Within DFT (r2SCAN), Hf8N5 (P-4m2) (remark: the crystal is unstable) is found to have an energy released on reaction with solid magnesium of 0.07 eV per Mg atom. Ru₂B₃(101̄2) on top of CaS(100) was studied in r2SCAN+rVV10, where its shortest film–substrate distance equals 1.91 Å and its interface dipole potential step ΔV equals 1.92 eV. Within r2SCAN+rVV10 with HSE06 band edges, Cr(110) on KCl(001) (rock salt structure) is found to have a Schottky barrier to the conduction band of 1.53 eV. Within r2SCAN+rVV10 with HSE06 band edges, a Cu₃TaS₄(110)/CeO₂(110) stack is found to have a valence band offset of the film with respect to the substrate of 1.51 eV and a conduction band offset of the film with respect to the substrate of 0.880 eV. Within r2SCAN+rVV10 with HSE06 band edges, the Ti₃C₂Cl₂–monolayer WS₂ interface (remark: this method failed a lab check: a barrier's change between two contacts, against spectra) is found to have a Schottky barrier to the conduction band of 0.835 eV and a Schottky barrier to the valence band of 1.23 eV. Within r2SCAN+rVV10, Cu3Au(111) on Ta2C(01−11) (anti-CdI2 structure) is found to have an ideal work of separation (W_sep) of 3.14 J/m2, a Wad (capped at 2γ_metal) of 3.14 J/m2, an equilibrium contact angle of 22.0 deg and a metal–substrate distance of 2.03 Å. Within r2SCAN+rVV10, PtSe₂(0001) on top of Cu₂HgSiS₄(010) (remark: this method failed a lab check: work of separation) is found to have a separation work of 0.393 J/m2. Within r2SCAN+rVV10, CaSnF₆(011̄2) on top of K₃Bi(0001) is found to have a separation work of 0.379 J/m2, a shortest film–substrate distance of 2.61 Å and an interface dipole potential step ΔV of 1.73 eV. Within r2SCAN+rVV10, SrCN₂(011̄2) on top of CdZnTe₂(100) [zincblende (110)] is found to have a separation work of 0.428 J/m2, a shortest film–substrate distance of 2.35 Å and an interface dipole potential step ΔV of -1.53 eV. the HfO₂–Al₃Hf interface was studied in r2SCAN with HSE06 band edges (remark: a learned potential made the glass; doubtful), where its Schottky barrier to the valence band equals 4.36 eV. Within r2SCAN+rVV10 with HSE06 band edges, P4/nmm NaMgAs(001) on P21/m HfS3(001) is found to have a valence band offset of the film with respect to the substrate of 0.797 eV and a conduction band offset of the film with respect to the substrate of 0.615 eV. Within r2SCAN+rVV10, Na(110) on top of YZn(110) is found to have a separation work of 0.979 J/m2, a shortest film–substrate distance of 3.15 Å and a Φ(film) − Φ(substrate) of -0.803 eV. BiOCl on GeS was studied in r2SCAN+rVV10 with HSE06 band edges, where its conduction band offset of the top layer with respect to the bottom layer equals -1.56 eV. cubic C(111) on top of MnO₂(101) was studied in r2SCAN+rVV10, where its shortest film–substrate distance equals 1.40 Å. a bilayer with BiOCl on top of SnSe was studied in r2SCAN+rVV10 with HSE06 band edges (remark: unreliable, as it has next to no gap), where its conduction band offset of the top layer with respect to the bottom layer equals -1.48 eV. PdTe₂(0001) on top of BaAl₂O₄(0001) was studied in r2SCAN+rVV10 (remark: this method failed a lab check: work of separation), where its separation work equals 0.432 J/m2. Within HSE06 with r2SCAN's spin-orbit shift, a bilayer with MgI₂ on top of WTeSe is found to have a calculated band gap Eg of the bottom layer of 1.49 eV and a calculated band gap Eg of the top layer of 4.25 eV. Pt₂Si(112) on top of ZnAl₂S₄(110) was studied in r2SCAN+rVV10 (remark: this method failed a lab check: work of separation), where its separation work equals 1.04 J/m2. Within r2SCAN+rVV10 with HSE06 band edges, a tetragonal HfO₂(001)/BaO(100) stack is found to have a valence band offset of the film with respect to the substrate of -4.50 eV and a conduction band offset of the film with respect to the substrate of -1.42 eV. ScSb(100) on top of Rh(100) was studied in r2SCAN+rVV10, where its separation work equals 3.48 J/m2, its shortest film–substrate distance equals 2.53 Å and its Φ(film) − Φ(substrate) equals -0.899 eV. Within r2SCAN+rVV10, Fm-3m Pd(111) on P3121 GaPO4(0001) is found to have a shortest film–substrate distance of 2.08 Å and an interface dipole potential step ΔV of -1.75 eV. Ga4SnO8 (C2/m) was studied in derived from HSE06 and from an estimate of the branch point (r2SCAN), where its shifted branch point energy EBP above the conduction band edge equals -0.387 eV. Within r2SCAN+rVV10, Cd(0001) on top of Na₂O(111) is found to have a shortest film–substrate distance of 2.28 Å and an interface dipole potential step ΔV of 1.99 eV. Within r2SCAN+rVV10, Al₂O₃(0001) (corundum type) with a Re(0001) overlayer (remark: this method failed a lab check: a work of adhesion's change between two substrates) is found to have an ideal work of separation (W_sep) of 1.16 J/m2, a Wad (capped at 2γ_metal) of 1.16 J/m2 and an equilibrium contact angle of 130 deg.